{"compound": "PrOs2B2", "space_group": "Fddd", "method": "r²SCAN", "formation energy per atom [eV per atom]": -0.49}
{"compound": "PtHg2", "space_group": "P-62m", "method": "LDA", "elastic shear modulus [GPa]": 17, "Young's modulus [GPa]": 48}